{"compound": "Ba2Pd4AuIn3", "space_group": "P-4m2", "method": "r2SCAN meta-GGA", "nearest neighbours (Pd–In) [Å]": 2.69, "nearest neighbours (Pd–Au) [Å]": 2.76, "nearest neighbours (Ba–Au) [Å]": 3.57}